{"compound": "B3AlNAs3", "space_group": "Amm2", "method": "PBEsol", "shear modulus (VRH average) [GPa]": 101.3, "VRH-averaged elastic modulus E [GPa]": 244.2, "maximum phonon frequency at Γ (simulation cell) [cm-1]": 755.5, "Poisson's ratio (Hill)": 0.205, "longitudinal sound velocity vl (polycrystalline) [km/s]": 7.618, "transverse wave speed cT in a polycrystalline solid [km/s]": 4.641}
{"compound": "MgPt3Ga3", "space_group": "R-3", "method": "PET-OMAD-S (machine-learned potential)", "shear modulus (VRH average) [GPa]": 48.32, "VRH-averaged elastic modulus E [GPa]": 130.0, "elastic stiffness c11 [GPa]": 202.1, "elastic stiffness c12 [GPa]": 100.8, "elastic stiffness c13 [GPa]": 112.8, "elastic stiffness c33 [GPa]": 208.6}